Task: estimate the LAK on r2SCAN geometries result for an O atom (bonded to 3 Ga at 1.86 to 1.94 Å) in non-crystalline In-Ga oxide of metal composition In:Ga = 1:1 (defect-free, quenched sample 1) (remark: such values missed their lab check; a learned potential made the glass).
Answer: ¹⁷O QCC (C_Q) 6.11 MHz

Task: estimate the r2SCAN+rVV10 result for NMe3 adsorbed on bare Mo(110) (coverage 0.89 per nm², intact).
Answer: net Bader charge of the adsorbate -0.03 e and adsorbate-induced work function change -1.03 eV